Simulation summary

PBE gives rhombohedral Li₂Zn (R3m) (remark: doubtful) a volume per atom of 16.5 Å^3/atom.
PBE+U gives cubic TiNF (F4̄3m) (on the lattice of ZrNF) a computed Eg^dir of 2.212 eV.
GW (G₀W₀@PBE) predicts that tetragonal Sr₂ZrSnO₆ (P4/mmm) (at 3 GPa) has a computed Eg^dir of 4.471 eV.
TPSS predicts that InBN2 (R32) (at 4 GPa) has a DOS near EF (about ±0.4 eV) of 0.122 states/eV per atom.